Formula	Space group	Case	Functional	Remark	Result
Cs2KRbMg2Cd2Sb4	Fmm2, orthorhombic	-	hybrid DFT (HSE06)	-	a-axis lattice constant 9.758 Å; lattice parameter b 9.768 Å; length of lattice vector c 17.91 Å; ρ 4.478 g/cm3; mean nearest-neighbour (NN) spacing 3.208 Å; minimum first-shell distance around Rb 3.702 Å
CaAu4In2	I4/mmm	-3% biaxial strain in the (100) plane, other dimensions held	DFT (r2SCAN)	-	DOS within ~0.2 eV of E_F 0.272 states/eV per atom; strain energy 25.88 meV/atom; avg. in-plane stress (+ = tension) -7.262 GPa
YC2	C2/m	-	DFT (r2SCAN)	-	elastic-constant Debye temperature T_D 494.8 K
Pd2Cu13	P-1	-	PET-OMat-S (machine-learned potential)	-	K_0 146 GPa
PdAl2	Fm-3m, cubic	-	vdW-DF3-opt1	-	DOS within ~0.2 eV of E_F 0.384 states/eV per atom; average Fermi velocity 10.64 10⁵ m/s; Voigt–Reuss–Hill shear modulus 35.16 GPa; E_Hill 95.83 GPa; C11 156.1 GPa; C12 96.39 GPa
C6H16O4P2	P-1, triclinic	at 8 GPa	HSE06+BSE	-	E_b (lowest direct exciton) 0.665 eV; RI at 589 nm (incl. excitons) 1.970
Y2Ni6AlTl3	C2/m, monoclinic	-	DFT (r2SCAN)	-	calculated bandgap energy 0.00 eV
Zr3SiAs	Cmcm, orthorhombic	-	HISS	-	volume 20.6 Å3/atom
PbZn3SSe3	Pmm2, orthorhombic	+1.5% uniaxial strain along [010]	PBEsol+D3(BJ)	-	calculated bandgap energy 0.48 eV
Sc3Sb2Te	C2/m, monoclinic	C2/m order	optB88-vdW	-	DOS within ~0.4 eV of E_F 0.483 states/eV per atom
Hf2Co6C	Fm-3m, cubic	-	DFT-PBEsol	-	maximum local spin moment 0.365 Bohr magnetons; speed of sound (shear waves, polycrystal) 3.083 km/s; elastic-constant Debye temperature T_D 457.3 K
TbPdAl5	P4/mmm, tetragonal	-	LDA+U	-	volume 17.6 Å3/atom
Mg2Pd2Ga3	C2/m	-	TM	doubtful: it includes the strain energy of another functional's geometry	formation energy per atom -0.52 eV/atom
ScTaPd6	Amm2, orthorhombic	-	optPBE-vdW	-	calculated bandgap energy 0.00 eV
Ba2CuBr6	I4/mmm	-	DFT (r2SCAN)	-	DOS within ~0.2 eV of E_F 0.339 states/eV per atom
wolframite indium tantalate	P2/c, monoclinic	+0.5% biaxial strain in the (001) plane	DFT (r2SCAN)	-	hole effective mass (harmonic mean over directions) 2.006 mₑ; strain energy 0.505 meV/atom; avg. in-plane stress (+ = tension) 1.494 GPa
CoPtPd2	Pmm2	-	DFT-PBEsol	without LO-TO splitting	highest Γ-point phonon frequency 225 1/cm
KAu2P	I-42d, tetragonal	-0.75% biaxial strain in the (001) plane	DFT (r2SCAN)	-	volume 30.3 Å3/atom
PbTiAs2O8	C2/m	-	DFT (r2SCAN)	-	electron effective mass 1.27 mₑ
Li2CuAsS4	Pc, monoclinic	-	LC-ωPBE	-	calculated E_g^dir 7.774 eV
Hf2NbIn	Cmcm, orthorhombic	-	hybrid DFT (HSE06)	-	DOS within ~0.2 eV of E_F 0.674 states/eV per atom
ScSF	Pmmn	-	DFT (LDA)	doubtful: it includes the strain energy of another functional's geometry	formation energy per atom -2.92 eV/atom
CoPt2Ni3Si6	P4mm, tetragonal	-	M06-SX	-	DOS within ~0.4 eV of E_F 0.107 states/eV per atom
Zr2FeIn3	P6_3/mmc, hexagonal	on the lattice of Zr2FeAl3	DFT-PBEsol	doubtful	maximum local spin moment 0.543 Bohr magnetons